First-principles data

Calculations on N_O in bixbyite Dy2O3 with hybrid DFT (HSE06) yield a shortest N–O separation, defect charge +4 of 1.35 angstrom and a N displacement from the ideal lattice site, charge state +4 of 2.18 angstrom.